Computed values

HSE06 run on alpha-quartz silicon(IV) oxide, Sb atom occupying a Si lattice site (SbSi), charge 0, spin 1/2, about C1 symmetry, nucleus: O with 1 Si at 1.62 Å and 1 Sb at 1.97 Å, 1.97 Å from the atom with the most spin finished: atomic p spin population ρ_p (PAW sphere) = 0.201 electrons